DFT results

formula, case, functional, remark, areal density of N-N bonds [per nm²], shortest length of N-N bonds [Å], mean length of N-N bonds [Å]
FE Hf₀.₅Zr₀.₅O₂(111) (Pca2_1) between (111)-oriented platinum plates with no voltage across them, "6 cation planes thick, ordered alloy, fcc Pt strained to fit the film, abrupt single-domain model, polarization counted from cubic fluorite, with 1/2 N added for each outermost cation at its top interface, polarized away from the top interface, at the interface that the polarization points away from", r2SCAN+rVV10, not checked against measurements; an electrode reconstructed, 2.2, 1.20, 1.20